| crystal | symmetry | method | bulk modulus B [GPa] |
|---|---|---|---|
| Al25 N27 Y2 | Imm2, #44 | r2SCAN | 197 |
| Na13Nb4O17 | P-1 | r2SCAN | 71 |